Crystal	Symmetry	System	Theory	Remark	Result
CoAg2Cu	C2/m	-	PBEsol	-	volume 14.0 Å³ per atom
Ge3Si3N8	Imm2, #44	antimony dopant on a silicon site (6-fold site), 1 out of 6	PBE	-	cell parameter a 5.804 angstrom; b 5.777 angstrom; c-axis length 8.191 angstrom; average distance from the impurity site to the 6 nearest atoms 2.102 angstrom; per-atom volume change ΔV/V0 5.317 %
Ca2Bi	I4/mmm	(001) surface, 8.5 Å film	PBE	-	average nearest-neighbor distance ⟨dNN⟩ 3.435 angstrom; height difference between the highest and lowest nuclei in the film 5.652 angstrom; smallest interatomic separation 3.421 angstrom
HfSSe	C2/m, #12	sheet, layer count 2	r2SCAN+D3(BJ)	-	mh* (harmonic average over directions) 0.208 m₀
HfZrTaSe6	-	antimony dopant on a selenium site (next to 2 Ta and 1 Zr) in a sheet, 1 out of 18	PW91	-	D(E) averaged from about 0.4 eV below to about 0.4 eV above EF 0.302 states/eV per atom
CdHgSSe	P3m1, #156	neutral selenium on the mercury site, supercell size: 36 atoms	PBE	-	mean radial shift ⟨Δr⟩ of the defect's first neighbours (negative if inward) 0.080 angstrom; largest displacement magnitude among host-lattice atoms 0.111 angstrom
RbOs2O6	I41/amd, #141	bismuth dopant on an osmium site, 1 out of 8	PBEsol	doubtful	substitution energy E_sub 1.12 eV
In2PSb	R3m, #160	cadmium dopant on an indium site (next to 1 P and 3 Sb), 1 out of 14	RPBE	-	D(E) averaged from about 0.4 eV below to about 0.4 eV above EF 0.129 states/eV per atom